Calculations on Pd8SnSb2 (Cm, No. 8) with r²SCAN yield an electronic DOS at the Fermi energy of 0.37 per eV per atom.
Calculations on Ca2Ru5B4 (Fmmm, No. 69) with r²SCAN yield an electronic DOS at the Fermi energy of 0.53 per eV per atom.
With r²SCAN, we obtain for YAg3In2 (C2/m) an electronic DOS at the Fermi energy of 0.39 per eV per atom.
With r²SCAN, we obtain for MgCu2Al (P63/mmc, No. 194) an electronic DOS at the Fermi energy of 0.25 per eV per atom.
With r²SCAN, we obtain for Ni2PdAl3 (P4/mmm) an electronic DOS at the Fermi energy of 0.35 per eV per atom.
Calculations on MgAu2In (P2/m) with r²SCAN yield an electronic DOS at the Fermi energy of 0.30 per eV per atom.
With r²SCAN, we obtain for ordered Sc3In0.5Ga0.5 (P4/mmm, No. 123) an electronic DOS at the Fermi energy of 0.63 per eV per atom.
With r²SCAN, we obtain for HfRhPdAl (F-43m, No. 216) an electronic DOS at the Fermi energy of 0.56 per eV per atom.